DFT results

Hf4BN3 (R-3m) by r2SCAN => modulus of rigidity 163 GPa, elastic modulus (E) 401 GPa
perovskite terbium scandate by r2SCAN => modulus of rigidity 90 GPa, elastic modulus (E) 232 GPa
Pd3LaSe4 (Pm-3n) by r2SCAN => modulus of rigidity 28 GPa, elastic modulus (E) 75 GPa
AlNaK2P2 (Ibam) by r2SCAN => modulus of rigidity 18 GPa, elastic modulus (E) 45 GPa
Co2Fe7Lu3 (R-3m) by r2SCAN => modulus of rigidity 69 GPa, elastic modulus (E) 174 GPa
Sc2SiS (Cmcm) by r2SCAN => modulus of rigidity 71 GPa, elastic modulus (E) 173 GPa
VBa2O4 (P21/c) by r2SCAN => modulus of rigidity 33 GPa, elastic modulus (E) 85 GPa
GeSbTe3 (R-3) by r2SCAN+rVV10 => modulus of rigidity 15 GPa, elastic modulus (E) 37 GPa
Ba2YCu3O7 (Pmmm) by r2SCAN+rVV10 => modulus of rigidity 69 GPa, elastic modulus (E) 176 GPa; vs experimental value: shear modulus 38.9 GPa (207 K, bulk YBCO with microcracks), Young's modulus 189 GPa (orthorhombic, 300 K, TSMG-textured, AFM force spectroscopy)
potassium tellurate(IV) (P-3) by r2SCAN => modulus of rigidity 15 GPa, elastic modulus (E) 38 GPa
RuSn2 (I4/mcm) by r2SCAN+rVV10 => modulus of rigidity 72 GPa, elastic modulus (E) 185 GPa
Mo2SeS3 (P3m1) by r2SCAN+rVV10 => modulus of rigidity 39 GPa, elastic modulus (E) 94 GPa